DFT results

- Ca<sub>4</sub>BiTeSBr (I-4m2): rVV10 average volume per atom 30.0 Å3/atom
- SnGe (P-6m2), -3% uniaxial strain along [0001], other dimensions held: PBEsol density of states N(E) averaged over approximately E<sub>F</sub> ± 0.2 eV 0.055 states/eV per atom, energy difference ΔE with respect to the unstrained lattice 10.59 meV/atom, applied uniaxial stress (σ > 0 for tension) -3.883 GPa
- Sc<sub>2</sub>InN<sub>3</sub> (P-3m1): GW (G0W0 from r²SCAN) calculated band gap E<sub>g</sub> 2.14 eV
- BeMg<sub>4</sub>SSe<sub>4</sub> (R3m): r2SCAN formation energy -1.34 eV/atom